Relaxed structures from a DFT study of these cases:
- a 2-atom Ti cluster on bare C54-TiSi2(001)
- a single Ti adatom on bare C54-TiSi2(001)
- a 3-atom Ti cluster on bare C54-TiSi2(001)

They can include metastable forms and reference structures, such as a clean host or a free molecule. Learned potentials proposed many of the starting structures, and made any amorphous part.

A slab (Si64Ti35), relaxed in PBEsol with the first 48 atoms held:
99
Lattice="12.5473 0 0 -1.763 12.492 0 0 0 25" pbc="T T F"
Si 4.962 0.254 2
Ti 2.242 0.781 2
Si 12.07 1.307 2
Si 9.447 1.816 2
Ti 6.727 2.342 2
Si 4.008 2.869 2
Si 1.384 3.377 2
Ti 11.212 3.904 2
Si 8.493 4.43 2
Si 5.869 4.938 2
Ti 3.15 5.465 2
Si 0.43 5.992 2
Si 10.354 6.5 2
Ti 7.634 7.027 2
Si 4.915 7.553 2
Si 2.292 8.062 2
Ti -0.428 8.588 2
Si 9.4 9.115 2
Si 6.776 9.623 2
Ti 4.057 10.15 2
Si 1.338 10.676 2
Si -1.286 11.184 2
Ti 8.542 11.711 2
Si 5.822 12.238 2
Ti 0 0 4.127
Si 9.828 0.527 4.127
Si 7.204 1.035 4.127
Ti 4.485 1.562 4.127
Si 1.765 2.088 4.127
Si 11.689 2.596 4.127
Ti 8.97 3.123 4.127
Si 6.25 3.65 4.127
Si 3.627 4.158 4.127
Ti 0.907 4.684 4.127
Si 10.735 5.211 4.127
Si 8.111 5.719 4.127
Ti 5.392 6.246 4.127
Si 2.673 6.773 4.127
Si 0.049 7.281 4.127
Ti 9.877 7.807 4.127
Si 7.158 8.334 4.127
Si 4.534 8.842 4.127
Ti 1.814 9.369 4.127
Si -0.905 9.896 4.127
Si 9.019 10.404 4.127
Ti 6.299 10.93 4.127
Si 3.58 11.457 4.127
Si 0.956 11.965 4.127
Si 0.816 1.06 6.203
Si 0.036 3.56 6.168
Si 1.885 5.686 6.22
Si 6.319 7.273 6.236
Si 0.859 8.39 6.237
Ti 8.105 9.354 6.232
Si 5.374 9.902 6.248
Si 3.491 0.541 6.316
Ti 10.663 1.586 6.261
Si 7.947 2.011 6.312
Si 5.516 2.646 6.3
Ti 2.787 3.11 6.26
Si 9.949 4.17 6.302
Ti 7.251 4.663 6.334
Si 4.484 5.227 6.298
Si 8.981 6.795 6.293
Ti 3.589 7.813 6.276
Si 10.802 8.86 6.287
Si 2.711 10.409 6.293
Si 9.843 11.506 6.296
Si 7.223 11.906 6.254
Ti 6.254 0.008 6.353
Ti -0.832 6.176 6.394
Ti 0.003 10.984 6.353
Si 1.331 4.294 8.138
Ti 1.94 1.431 8.336
Si 8.741 3.173 8.275
Ti 11.409 3.181 8.338
Si 6.774 6.165 8.319
Ti 1.39 7.065 8.27
Ti 5.797 8.527 8.345
Si 11.89 0.498 8.372
Ti 8.853 0.636 8.379
Si 4.474 1.698 8.371
Ti 5.112 4.127 8.426
Ti 9.541 5.589 8.444
Si 11.199 7.673 8.442
Si 8.5 8.082 8.404
Si 3.138 9.134 8.386
Si 0.489 9.51 8.439
Ti 10.21 10.188 8.39
Si 5.011 10.959 8.42
Ti 2.286 11.686 8.441
Si 3.929 6.441 8.469
Si 7.546 10.485 8.463
Si 6.418 0.635 9.131
Si -0.307 11.593 9.132
Si -0.478 5.523 9.381
Si 3.079 3.272 9.692
Ti 2.083 5.519 10.211
Ti 0.678 3.296 10.306
